{"formula": "monoclinic TiSiO4", "sg": "No. 5", "case": "+2% (010) biaxial strain, out-of-plane dimension fixed", "xc": "WC", "remark": "doubtful", "hole conductivity effective mass (directional harmonic mean) [mₑ]": 1.918}
{"formula": "hexagonal Sc2LuAlO6", "sg": "No. 187", "case": "at a pressure of 3 GPa", "xc": "DFT (PBEsol)", "hole conductivity effective mass (directional harmonic mean) [mₑ]": 1.216}
{"formula": "orthorhombic BaSrZrSnO6", "sg": "No. 47", "xc": "DFT (PBE)", "remark": "doubtful", "hole conductivity effective mass (directional harmonic mean) [mₑ]": 1.140}
{"formula": "B2NP", "sg": "P3m1", "xc": "DFT (PBE)", "hole conductivity effective mass (directional harmonic mean) [mₑ]": 0.326, "isotropic shear modulus μ (Hill approximation) [GPa]": 185.4, "E_Hill [GPa]": 431.6, "elastic constant C11 [GPa]": 444.0, "elastic constant C12 [GPa]": 94.10}
{"formula": "monoclinic Ga5AlAs6", "sg": "No. 8", "case": "uniaxial [001] strain of -0.8%", "xc": "DFT (PBEsol)", "hole conductivity effective mass (directional harmonic mean) [mₑ]": 0.088, "E_strain [meV atom⁻¹]": 0.516, "σ (uniaxial, tension positive) [GPa]": -0.876}
{"formula": "monoclinic Mg3CdZn2O6", "sg": "No. 8", "case": "uniaxial [010] strain of +1.5%", "xc": "DFT (PBEsol)", "remark": "doubtful: the differences between the cells may be largely numerical noise or rounding", "hole conductivity effective mass (directional harmonic mean) [mₑ]": 0.942}
{"formula": "trigonal MgCdZn8Se10", "sg": "No. 156", "xc": "r2SCAN meta-GGA", "hole conductivity effective mass (directional harmonic mean) [mₑ]": 0.504}
{"formula": "tetragonal PbLaScO4", "sg": "No. 107", "case": "uniaxial [001] strain of -1.5%", "xc": "DFT (PBEsol)", "remark": "doubtful", "hole conductivity effective mass (directional harmonic mean) [mₑ]": 0.887}
{"formula": "Si2N2O", "sg": "Cmc21", "case": "-1% uniaxial strain along [100]", "xc": "SCAN", "hole conductivity effective mass (directional harmonic mean) [mₑ]": 2.574}
{"formula": "CdHgS2", "sg": "Cm", "case": "-0.5% uniaxial strain along [100]", "xc": "r2SCAN meta-GGA", "hole conductivity effective mass (directional harmonic mean) [mₑ]": 0.235, "E_strain [meV atom⁻¹]": 0.110, "σ (uniaxial, tension positive) [GPa]": -0.227}
{"formula": "rhombohedral HfSiO4", "sg": "No. 166", "xc": "r2SCAN meta-GGA", "hole conductivity effective mass (directional harmonic mean) [mₑ]": 0.944}
{"formula": "cubic Cs2LiSbI6", "sg": "No. 225", "xc": "PBE+D4", "remark": "doubtful", "hole conductivity effective mass (directional harmonic mean) [mₑ]": 0.972}
{"formula": "Al3GaO6", "sg": "Cm", "case": "-1.5% biaxial strain in the (010) plane", "xc": "r2SCAN meta-GGA", "remark": "doubtful", "hole conductivity effective mass (directional harmonic mean) [mₑ]": 3.942}
{"formula": "Hf3SnO8", "sg": "P-43m", "xc": "MS2", "remark": "doubtful", "hole conductivity effective mass (directional harmonic mean) [mₑ]": 1.596}
{"formula": "Al2SeS", "case": "sheet, +3% biaxial strain in its plane", "xc": "r2SCAN+D4", "remark": "doubtful", "hole conductivity effective mass (directional harmonic mean) [mₑ]": 2.581}
{"formula": "orthorhombic CdZnGe4O10", "sg": "No. 38", "case": "(001) in-plane biaxial strain of -2.4%", "xc": "DFT-LDA", "remark": "doubtful", "hole conductivity effective mass (directional harmonic mean) [mₑ]": 1.282}